Calculated properties

bare W(100), one impact of a neutral 8 eV He atom, incident along the normal, on a line that passes 0.19 Å from W 1.5 Å below the top and 0.21 Å from W 4.7 Å below the top, slab at 0 K, depths below the host's highest atom, negative above it; r2SCAN molecular dynamics (remark: one trajectory, not a mean); potential energy change ΔV at 22.7 fs along the trajectory: 5.22 eV; potential energy change ΔV at 27.7 fs along the trajectory: 2.90 eV; potential energy change ΔV at 31.8 fs along the trajectory: 1.62 eV; potential energy change ΔV at 35.5 fs along the trajectory: 0.67 eV; potential energy change ΔV at 42.5 fs along the trajectory: 0.29 eV; potential energy change ΔV at 46 fs along the trajectory: 0.28 eV
Cl-terminated Si(100)-(2×1) (one Cl per dimer atom), one impact of a neutral 25 eV Ar atom, incident along the normal, on a line that passes 1.91 Å from Si 1.2 Å below the top and 0.14 Å from Si 2.5 Å below the top, slab at 0 K, depths below the host's highest atom, negative above it; r2SCAN molecular dynamics (remark: one trajectory, not a mean); potential energy change ΔV at 1.2 fs along the trajectory: -0.03 eV; potential energy change ΔV at 7.1 fs along the trajectory: 0.05 eV; potential energy change ΔV at 13 fs along the trajectory: 0.42 eV; potential energy change ΔV at 19 fs along the trajectory: 1.15 eV; potential energy change ΔV at 25.1 fs along the trajectory: 1.56 eV; potential energy change ΔV at 31.2 fs along the trajectory: 1.19 eV
fluorinated (1̄11) facet of m-HfO₂ carrying 18.3 F per nm², recoil ejection of F from the surface, 8.674 eV F recoil perpendicular to and away from the surface, site 0.78 Å below the outermost atom, 2 F–Hf surface bonds, cell area 1.31 nm², 0 K, one run; r2SCAN molecular dynamics; potential energy change ΔV at 5.89 fs along the trajectory: 1.32 eV; potential energy change ΔV at 12.54 fs along the trajectory: 3.27 eV; potential energy change ΔV at 19.02 fs along the trajectory: 4.54 eV; potential energy change ΔV at 28.17 fs along the trajectory: 5.60 eV; potential energy change ΔV at 38.96 fs along the trajectory: 6.16 eV; potential energy change ΔV at 51.13 fs along the trajectory: 6.46 eV
amorphous SiO2 with 1.4 free OH per nm², one impact of a neutral 25 eV H atom, incident along the normal, aimed at a point 0.1 Å from the highest Si atom, on a line that passes 1.28 Å from O at the top and 1.96 Å from H 0.1 Å above the top, slab at 0 K, depths below the host's highest atom, negative above it; r2SCAN molecular dynamics (remark: the pseudopotentials make the closest collision's repulsion too low; one trajectory, not a mean; a learned potential made the glass); potential energy change ΔV at 0.1 fs along the trajectory: -0.02 eV; potential energy change ΔV at 1 fs along the trajectory: 0.01 eV; potential energy change ΔV at 2 fs along the trajectory: 0.27 eV; potential energy change ΔV at 2.9 fs along the trajectory: 1.30 eV; potential energy change ΔV at 3.9 fs along the trajectory: 8.33 eV; potential energy change ΔV at 4.6 fs along the trajectory: 23.69 eV